Computed values

formula	system	functional	remark	average cation Bader charge in cation layer 1 (counted from the positive polar surface) [e]	average cation Bader charge in cation layer 2 (counted from the positive polar surface) [e]
free-standing (001) slab of polar orthorhombic (Pca21) HfO2 with 2 cation layers	polar c axis, 1×2 supercell, 1 O²⁻ added to the positive surface and as many removed from the negative surface per 52 Å² cell, surfaces labeled by the as-cut polarization	r2SCAN+rVV10	not checked against measurements; the film left that phase as it relaxed, and what it became depends on the search	2.57	2.57